Within optB86b-vdW, a neutral missing Si atom (4-fold site) in rhombohedral ordered Ge₀.₅Si₂.₅N₄ (R3̄m, No. 166) (28-atom cell) is found to have a net spin moment of the cell of 0.002 μB and a largest spin moment on one atom of 0.001 μB.